First-principles data

Formula & System & Theory & Remark & In 1s XPS binding energy shift (initial-state approximation) referenced to the mean of all In sites in the defect-free film [eV] & Initial-state In 1s core-level shift (CLS) from the same atom's binding energy in the pristine structure [eV] \\
\hline
low-density amorphous structure of InGaZnO4 at 4.75 grams per cubic centimetre & In atom (bonded to 5 O; 3.73 Å from the defect) at an O vacancy holding one H (charge -1; as H on metal; the missing O was bonded to 2 In, 1 Ga and 1 Zn; nearest metals Zn at 2.1 Å, Ga at 2.2 Å, In at 2.6 Å, Ga at 3.2 Å and In at 3.2 Å) & r2SCAN meta-GGA & not checked against measurements; a learned potential made the glass; it may ionize in a larger cell; metals trap two of the electrons, and in HSE06 such forms are almost never as stable as charge +1; includes a lasting rearrangement of the glass; without the cell's charged background, about 0.2 eV higher per unit of positive charge; with the core hole its sign may differ & -0.15 & 0.11 \\